{"compound": "adsorbed layer of CO on Si-terminated TaSi2(10-12)", "system": "1.53 nm² cell", "method": "optB88-vdW//rev-vdW-DF2", "remark": "not checked against measurements", "mean adsorption energy (per adsorbate, negative for favorable adsorption) at a surface density of 0.7 nm⁻² [eV]": -1.38, "mean adsorption energy (per adsorbate, negative for favorable adsorption) at a surface density of 2.0 nm⁻² [eV]": -1.36, "mean adsorption energy (per adsorbate, negative for favorable adsorption) at a surface density of 3.9 nm⁻² [eV]": -1.31, "mean adsorption energy (per adsorbate, negative for favorable adsorption) at a surface density of 5.9 nm⁻² [eV]": -1.21, "mean adsorption energy (per adsorbate, negative for favorable adsorption) at a surface density of 9.8 nm⁻² [eV]": -0.87, "mean adsorption energy (per adsorbate, negative for favorable adsorption) at a surface density of 13.1 nm⁻² [eV]": -0.70}
{"compound": "gas-phase dissociative electron attachment e⁻ + nPr → CH3CH2CH⁻ + H", "system": "parent molecule: propyl radical", "method": "PBE0-D3(BJ)//ωB97X-D3(BJ)", "remark": "not checked against measurements", "thermochemical onset at 0 K [eV]": 4.10}
{"compound": "the gas-phase dissociation GeMe2Cl2 → GeMe2Cl + Cl", "method": "ωB97M-V//ωB97X-D3(BJ)", "remark": "not checked against measurements", "bond dissociation energy at 0 K [eV]": 4.28}
{"compound": "H at an interstitial site in amorphous Ga-Zn oxide (Ga:Zn = 1:1 at. ratio)", "system": "charge -1, with H bonded to Ga at 1.64 Å, Zn at 1.73 Å, and 2.44 Å from the nearest O", "method": "r2SCAN", "remark": "a learned potential made the glass; this method's wavenumbers just missed their lab check", "highest harmonic wavenumber of H [cm^-1]": 1771, "Bader atomic charge of H [e]": -0.45}
{"compound": "freestanding (-111)-oriented monoclinic Hf0.5Zr0.5O2 (P21/c) thin film with a thickness of 6 cation layers", "system": "Hf and Zr in alternate planes, bare, doped with 1 Ti for Hf per 44 Å² cell, dopants in the middle layers", "method": "one-shot HSE06 on r2SCAN+rVV10 orbitals and geometries", "remark": "not checked against measurements; the k-mesh can miss a band edge", "IE (higher-E_vac face) [eV]": 7.63, "lower of the two faces' vacuum levels minus the valence band edge energy [eV]": 7.54, "electron affinity of the surface with the higher vacuum level [eV]": 2.85, "electron affinity of the surface with the lower vacuum level [eV]": 2.76, "calculated electronic band gap (counting any surface states) [eV]": 4.78}
{"compound": "gas-phase dissociative ionization e⁻ + SbCl2(OEt) → SbCl(OEt)⁺ + Cl + 2 e⁻", "method": "PBE0-D3(BJ)//ωB97X-D3(BJ)", "remark": "not checked against measurements", "thermochemical onset at 0 K [eV]": 11.07}
{"compound": "gas-phase reaction Nb(CH3O)5 → NbO(CH3O)4 + CH3", "method": "ωB97M-V//PBE0-D3(BJ)", "remark": "not checked against measurements", "reaction enthalpy at 298 K [kJ mol⁻¹]": 347.6}
{"compound": "a 5-layer stack of BN in Ab Bc Ab Ca Ac stacking", "system": "sites lettered from the bottom, anions in capitals", "method": "rev-vdW-DF2 with spin-orbit coupling", "remark": "not checked against measurements", "VBM energy at 0.95 of the way from Γ to K, with the vacuum level above the slab set to zero [eV]": -6.040, "layer-projected weight of the valence band maximum (VBM) on layer 1 from the bottom [%]": 0.00, "layer-projected weight of the valence band maximum (VBM) on layer 2 from the bottom [%]": 0.00, "layer-projected weight of the valence band maximum (VBM) on layer 3 from the bottom [%]": 1, "layer-projected weight of the valence band maximum (VBM) on layer 4 from the bottom [%]": 37, "layer-projected weight of the valence band maximum (VBM) on layer 5 from the bottom [%]": 63}